formula & space group & system & theory & remark & isotropic ¹³C hyperfine coupling a [MHz] & axial ¹³C hyperfine coupling b (A∥ = a + 2b) [MHz] \\
\hline
4H-SiC & P63mc & interstitial Ti, 4H polytype, charge +1, spin 3/2, about C3v symmetry, nucleus: C with 4 Si at 1.84 to 1.98 Å and 1 Ti at 2.12 Å, 2.12 Å from the atom with the most spin, mean of 3 alike & r²SCAN on HSE06 geometries & in a test radical the isotropic part was over 25% off the all-electron value & 0.48 & -1.35 \\